First-principles data

When Au on Pd's site in amorphous Pd80Si20 (mean over sites) is calculated with PBEsol on r²SCAN geometries (remark: not checked against measurements; a learned potential made the glass; sites were chosen for an easy hop of the host's atom), the dopant–vacancy pair binding energy, adjacent Pd vacancy, positive if attractive is 0.04 eV and the migration energy for exchange with a neighbouring Pd vacancy is 0.21 eV.